First-principles data

- TiSeTe, sheet, uniaxial strain of +2% parallel to the shortest primitive vector, no Poisson relaxation: DFT-PBE mean density of states in a window of roughly ±0.2 eV centred on EF 0.400 states/eV per atom, strain energy 1.939 meV per atom, uniaxial stress (tension positive) 0.972 N/m
- tetragonal SnMn6GeC2 (space group P4/mmm, no. 123): revPBE (remark: doubtful: the average over energy may be far from the value at the Fermi level itself, and can even change the other way) mean density of states in a window of roughly ±0.2 eV centred on EF 0.790 states/eV per atom, spin polarisation in the vicinity of the Fermi level -37.97 %